a 5-atom Cu cluster on Si(100)-(2×1), with one H on each dimer atom, lowest heaped or upright form by r2SCAN+rVV10 → minimum Cu-Cu interatomic distance in the cluster 2.28 Å, d_min(H_surf) 1.58 Å, Q_Bader of the cluster -0.20 e, net spin magnetization of the cluster by Hirshfeld partitioning 0.5 Bohr magnetons, E_adh (vs. isolated cluster at its as-adsorbed geometry, positive if bound) 4.91 eV
a 6-atom Cu cluster on Ta(110), lowest heaped or upright form by r2SCAN+rVV10 → minimum Cu-Cu interatomic distance in the cluster 2.35 Å, d_min(Ta_surf) 2.52 Å, Q_Bader of the cluster -1.98 e, net spin magnetization of the cluster by Hirshfeld partitioning 0.0 Bohr magnetons, E_adh (vs. isolated cluster at its as-adsorbed geometry, positive if bound) 13.66 eV